Q: What does r2SCAN shifted to the HSE06 gap give for NaMnO4 (P21/c)?
A: The zero-frequency electronic refractive index is 2.13, the high-frequency relative permittivity is 4.54, the n at 589 nm is 2.31, the birefringence Δn at long wavelengths is 0.029, the Δn at 589 nm is 0.043 and the Abbe's number is 7.4.

Task: estimate the r2SCAN shifted to the HSE06 gap result for Hf2ZrNi4Bi2Sb2 (I-42m, #121).
Answer: zero-frequency electronic refractive index 4.23, high-frequency relative permittivity 17.9, n at 589 nm 5.26, birefringence Δn at long wavelengths 0.113, Δn at 589 nm 0.015 and direct absorption onset at α = 1 μm⁻¹ 1.25 eV

Task: estimate the r2SCAN+rVV10 shifted to the HSE06 gap result for the rubidium americium iodide RbAmI6 (P-1, #2).
Answer: zero-frequency electronic refractive index 2.76, high-frequency relative permittivity 7.63, n at 589 nm 2.83, birefringence Δn at long wavelengths 1.737, Δn at 589 nm 2.189 and direct absorption onset at α = 1 μm⁻¹ 1.17 eV

Q: What does r2SCAN+rVV10 shifted to the HSE06 gap give for SrAs2O4 (C2, #5)?
A: The zero-frequency electronic refractive index is 1.81, the high-frequency relative permittivity is 3.27, the n at 589 nm is 1.84, the birefringence Δn at long wavelengths is 0.050, the Δn at 589 nm is 0.054 and the Abbe's number is 33.

Q: What does r2SCAN+rVV10 shifted to the HSE06 gap give for C18H30N8NiO10 (P-1, #2)?
A: The zero-frequency electronic refractive index is 1.75, the high-frequency relative permittivity is 3.08, the n at 589 nm is 1.82, the birefringence Δn at long wavelengths is 0.462, the Δn at 589 nm is 0.567 and the Abbe's number is 15.

Task: estimate the r2SCAN shifted to the HSE06 gap result for the lithium protactinium plutonium sulfide Li3PaPu3S8 (R-3m, #166).
Answer: zero-frequency electronic refractive index 2.78, high-frequency relative permittivity 7.74, n at 589 nm 2.62, birefringence Δn at long wavelengths 0.697, Δn at 589 nm 0.368 and direct absorption onset at α = 1 μm⁻¹ 1.18 eV

Q: What does r2SCAN shifted to the HSE06 gap with spin–orbit coupling give for Bi2O2IBr (P4mm, #99)?
A: The zero-frequency electronic refractive index is 2.65, the high-frequency relative permittivity is 7.03, the n at 589 nm is 2.92, the birefringence Δn at long wavelengths is 0.257, the Δn at 589 nm is 0.357 and the direct absorption onset at α = 1 μm⁻¹ is 2.42 eV.

Task: estimate the r2SCAN shifted to the HSE06 gap result for Li4Al3Ge3O12Cl (P-43n).
Answer: zero-frequency electronic refractive index 1.58, high-frequency relative permittivity 2.49, n at 589 nm 1.59, Abbe's number 56, direct absorption onset at α = 1 μm⁻¹ 5.97 eV and calculated excess of the optical onset over the energy gap 0.03 eV

Experiment gives AgInTe2 (I-42d) an electronic permittivity of 11.9 (298 K). Experiment gives AgInTe2 (chalcopyrite, I-42d) a refractive index of 3.4.
Q: What does r2SCAN+rVV10 shifted to the HSE06 gap give for AgInTe2 (Pna21)?
A: The zero-frequency electronic refractive index is 2.93, the high-frequency relative permittivity is 8.61, the n at 589 nm is 3.32, the birefringence Δn at long wavelengths is 0.009, the Δn at 589 nm is 0.035 and the direct absorption onset at α = 1 μm⁻¹ is 1.16 eV.

Task: estimate the r2SCAN shifted to the HSE06 gap result for Li2HfTiRh2Ge2 (P-4m2, #115).
Answer: zero-frequency electronic refractive index 4.00, high-frequency relative permittivity 16.0, n at 589 nm 5.11, birefringence Δn at long wavelengths 0.012, Δn at 589 nm 0.113 and direct absorption onset at α = 1 μm⁻¹ 2.21 eV

Task: estimate the r2SCAN+rVV10 shifted to the HSE06 gap result for K2NaInI4 (P2/m).
Answer: zero-frequency electronic refractive index 1.95, high-frequency relative permittivity 3.81, n at 589 nm 2.04, birefringence Δn at long wavelengths 0.027, Δn at 589 nm 0.031 and Abbe's number 15

Task: estimate the r2SCAN shifted to the HSE06 gap result for Cu2MgGeSe4 (I-42m, #121).
Answer: zero-frequency electronic refractive index 2.84, high-frequency relative permittivity 8.09, n at 589 nm 3.35, birefringence Δn at long wavelengths 0.170, Δn at 589 nm 0.214 and direct absorption onset at α = 1 μm⁻¹ 1.25 eV

Task: estimate the r2SCAN shifted to the HSE06 gap result for Ce(TeO3)2 (P21/c).
Answer: zero-frequency electronic refractive index 2.21, high-frequency relative permittivity 4.89, n at 589 nm 2.37, birefringence Δn at long wavelengths 0.073, Δn at 589 nm 0.083 and direct absorption onset at α = 1 μm⁻¹ 2.81 eV

Q: What does r2SCAN+rVV10 shifted to the HSE06 gap give for AgPb2BrCl4 (C2/m, #12)?
A: The zero-frequency electronic refractive index is 2.21, the high-frequency relative permittivity is 4.88, the n at 589 nm is 2.30, the birefringence Δn at long wavelengths is 0.132, the Δn at 589 nm is 0.152 and the Abbe's number is 20.

Q: What does r2SCAN shifted to the HSE06 gap give for Ag3Cl3F2 (Cm, #8)?
A: The zero-frequency electronic refractive index is 4.83, the high-frequency relative permittivity is 23.3, the n at 589 nm is 1.11, the birefringence Δn at long wavelengths is 2.707, the Δn at 589 nm is 0.121 and the direct absorption onset at α = 1 μm⁻¹ is 0.41 eV.

Task: estimate the r2SCAN shifted to the HSE06 gap with spin–orbit coupling result for the calcium lead tin chloride Ca2PbSnCl8 (P2/m, #10).
Answer: zero-frequency electronic refractive index 1.90, high-frequency relative permittivity 3.60, n at 589 nm 1.96, birefringence Δn at long wavelengths 0.039, Δn at 589 nm 0.042 and Abbe's number 20